With HSE06-D3(BJ)//r2SCAN+rVV10, we obtain for the reaction O-H* + Hf(NMe2)4 → O-Hf(NMe2)3* + HNMe2 (Hf(NMe2)4 = tetrakis(dimethylamido)hafnium) at a full inhibitor layer of octylphosphonic acid (bound by OctPO3H2 + OH* → PC8H17O3* + H* + H2O; 5.0 per nm²) on amorphous HfO2 with 6.7 OH per nm² (1.19 nm² cell) (remark: not checked against measurements; from a constrained structure, not a true saddle; one patch of a glass that a learned potential made; the reference layer relaxed to a lower form) a transition-state energy (relative to the separated reactants) of 15.30 eV, an activation barrier (from the adsorbed state) of 15.90 eV and a shift of the transition-state energy by the inhibitor (inhibited less uninhibited surface, each at its best site) of 17.35 eV.